First-principles data

bare Ru(0001) surface, ordered monolayer of the phosphonic acid C6H7O3P (R-PO(OH)2 → RPO3* + H2, R = phenyl), 3.17 molecules per nm², 1 per cell by BEEF-vdW on rev-vdW-DF2 geometries (remark: not checked against measurements) => SAM formation energy per molecule vs the unfunctionalized surface and gas-phase precursor (negative if exothermic) -1.64 eV, bare-surface work function Φ0 5.23 eV
bare Cu(111) surface, ordered monolayer of the phosphonic acid C10H6F17O3P (R-PO(OH)2 → RPO3H* + ½ H2, R = 1H,1H,2H,2H-perfluorodecyl), 3.04 molecules per nm², 1 per cell by r2SCAN+rVV10 on rev-vdW-DF2 geometries (remark: not checked against measurements) => SAM formation energy per molecule vs the unfunctionalized surface and gas-phase precursor (negative if exothermic) -2.27 eV, bare-surface work function Φ0 4.94 eV